DFT results

Within hybrid DFT (HSE06), carbon substituting for oxygen near the interface of amorphous SiO2 on amorphous InGaZnO4 (within non-crystalline InGaZnO4, 2.5 Å from interface no. 2) (remark: one site in one model; a metastable level; the glass itself may hold the carrier; includes a wider rearrangement of the stack; an unsure charge correction; this method missed its lab check) is found to have a transition level above valence band of amorphous InGaZnO4 (+5/+4) of 0.72 eV.